Calculated properties

## amorphous Si3N4 film surface with NH2 and NH site densities of 4.3 and 4.3 nm⁻², respectively, H2 adsorbed on a full inhibitor layer of butyltrihydroxysilane (bound by Si(nBu)(OH)3 + NH2* → SiC4H11O3* + NH3; 3.4 per nm²), 1.16 nm² cell, gas at 10 Pa
transition-state theory on r2SCAN+rVV10 results
remark: this method missed its lab check on layers' densities and losses; one patch of a glass that a learned potential made; the slab has a lower form
log10 of the fractional coverage of physisorbed or chemisorbed intact molecules in equilibrium with the gas at 250 °C, not counting reactions: -8.7

## hydroxylated m-HfO2(-111) (2.3 terminal OH/nm², 2.3 bridging OH/nm²), tricarbonyl(trimethylenemethane)ruthenium adsorbed on a full inhibitor layer of (dimethylamino)trimethylsilane (bound by SiMe3(NMe2) + H* → SiC3H9* + C2H7N; 3.1 per nm²), 1.31 nm² cell, gas at 10 Pa
transition-state theory on optB88-vdW//r2SCAN+rVV10 results
remark: not checked against measurements; with estimated vibrations
log10 of the fractional coverage of physisorbed or chemisorbed intact molecules in equilibrium with the gas at 250 °C, not counting reactions: -9.2

## amorphous SiO2 with 4.1 OH/nm², HfCl4 adsorbed on a full inhibitor layer of octylphosphonic acid (bound by OctPO3H2 + OH* → PC8H18O3* + H2O; 4.1 per nm²), 1.45 nm² cell, gas at 10 Pa
transition-state theory on HSE06-D3(BJ)//r2SCAN+rVV10 results
remark: not checked against measurements; one patch of a glass that a learned potential made; the slab has a lower form; with estimated vibrations
log10 of the fractional coverage of physisorbed or chemisorbed intact molecules in equilibrium with the gas at 250 °C, not counting reactions: -7.9

## bare cubic TaN(100), distorted, pentakis(dimethylamido)tantalum adsorbed on a full inhibitor layer of bis(dimethylamino)dimethylsilane (bound by SiMe2(NMe2)2 → SiC4H12N* + C2H6N*; 1.3 per nm²), less one molecule per cell,, 1.54 nm² cell, gas at 10 Pa
transition-state theory on r2SCAN+rVV10 results
remark: not checked against measurements; its electronic state is in doubt; the ideal slab's distortion is peculiar to this cell; with estimated vibrations
log10 of the fractional coverage of physisorbed or chemisorbed intact molecules in equilibrium with the gas at 250 °C, not counting reactions: 0.0

## bare TiN(100), iodoethane adsorbed, 1.16 nm² cell, gas at 10 Pa
transition-state theory on r2SCAN+rVV10 results
remark: not checked against measurements
log10 of the fractional coverage of physisorbed or chemisorbed intact molecules in equilibrium with the gas at 250 °C, not counting reactions: -6.0

## amorphous WO3 with 4.1 OH/nm² (model of the native oxide on W), MoCl5 adsorbed on a full inhibitor layer of 3-hexyne (bound by hexyne + H* → C6H11*; 2.7 per nm²), 1.46 nm² cell, gas at 10 Pa
transition-state theory on rev-vdW-DF2//r2SCAN+rVV10 results
remark: not checked against measurements; one patch of a glass that a learned potential made; with estimated vibrations
log10 of the fractional coverage of physisorbed or chemisorbed intact molecules in equilibrium with the gas at 400 °C, not counting reactions: -8.5

## H-terminated Si0.5Ge0.5(100)-(2×1) (one H per dimer atom), B2H6 adsorbed, 1.22 nm² cell, gas at 10 Pa
transition-state theory on rev-vdW-DF2//r2SCAN+rVV10 results
remark: not checked against measurements; one random arrangement of the alloy
log10 of the fractional coverage of physisorbed or chemisorbed intact molecules in equilibrium with the gas at 250 °C, not counting reactions: -8.7

## Ru(0001), with a quarter layer of O in hcp hollows (2×2), MoCl5 adsorbed on a full inhibitor layer of (dimethylamino)trimethylsilane (bound by SiMe3(NMe2) → SiC3H9* + C2H6N*; 1.1 per nm²), less one molecule per cell,, 1.76 nm² cell, gas at 10 Pa
transition-state theory on optB88-vdW//r2SCAN+rVV10 results
remark: not checked against measurements; with estimated vibrations
log10 of the fractional coverage of physisorbed or chemisorbed intact molecules in equilibrium with the gas at 400 °C, not counting reactions: 0.0

## AlN(0001), with NH2 on three in four of the top Al atoms and NH3 on the rest, carrying the product of Mo(C6H6)2 → Mo(C6H6)* + C6H6, H2 adsorbed, 1.00 nm² cell, gas at 10 Pa
transition-state theory on optB88-vdW//r2SCAN+rVV10 results
remark: not checked against measurements; the polar slab has an unscreened field; the precursor's own reaction is doubtful
log10 of the fractional coverage of physisorbed or chemisorbed intact molecules in equilibrium with the gas at 250 °C, not counting reactions: -6.1

## silicon (100)-(2×1) surface in which every dimer carries one NH2 group and one hydrogen atom (NH2 always on the same side of the row), MoO2Cl2 adsorbed, 1.18 nm² cell, gas at 10 Pa
transition-state theory on HSE06-D3(BJ)//r2SCAN+rVV10 results
remark: not checked against measurements
log10 of the fractional coverage of physisorbed or chemisorbed intact molecules in equilibrium with the gas at 250 °C, not counting reactions: -3.0

## Cu(110) (clean surface), tricarbonyl(trimethylenemethane)ruthenium adsorbed on a full inhibitor layer of (dimethylamino)trimethylsilane (bound by SiMe3(NMe2) → SiC5H14N* + ½ H2; 1.9 per nm²), less one molecule per cell,, 1.08 nm² cell, gas at 10 Pa
transition-state theory on rev-vdW-DF2//r2SCAN+rVV10 results
remark: not checked against measurements; with estimated vibrations
log10 of the fractional coverage of physisorbed or chemisorbed intact molecules in equilibrium with the gas at 250 °C, not counting reactions: -0.1

## amorphous MoO3 slab with a surface OH density of 4.1 per nm², modeling the native oxide on molybdenum, H2 adsorbed on a full inhibitor layer of butylphosphonic acid (bound by BuPO3H2 + OH* → PC4H10O3* + H2O; 3.4 per nm²), 1.46 nm² cell, gas at 10 Pa
transition-state theory on rev-vdW-DF2//r2SCAN+rVV10 results
remark: r2SCAN+rVV10 missed its lab check on layers' densities and losses; one patch of a glass that a learned potential made; the reference surface relaxed to a lower form
log10 of the fractional coverage of physisorbed or chemisorbed intact molecules in equilibrium with the gas at 250 °C, not counting reactions: -7.6